DFT results

r²SCAN predicts that a neutral Nb interstitial in Ba3MgTaNbO9 [P3m1] (30-atom cell) (remark: doubtful) has a maximum site-projected spin moment of 1.269 μB.
r²SCAN+rVV10 gives a neutral Mn vacancy in Ba2MnS3 [Pnma] (48-atom cell) (remark: not the ground state) a total spin moment ms of the cell of 33 μB and a maximum site-projected spin moment of 4.267 μB.
r²SCAN gives neutral V_Se (next to 6 Sc) in monoclinic ScSbSeTe2 [C2/m] (30-atom supercell) a mean density of states in a window of roughly ±0.4 eV centred on EF of 0.242 states/eV per atom.
DFT-LDA gives a neutral Mg-on-S antisite in NaMgSO4F [C2/c] (32-atom cell, from the pure elements) (remark: doubtful: it includes the strain energy of another functional's geometry) a defect formation enthalpy ΔHf of 6.20 eV.